{"formula": "GaNbTi", "sg": "No. 194", "case": "(11-20) surface plane", "xc": "RPBE", "RPBE ΔE_ads(*Cl) [eV]": -2.35}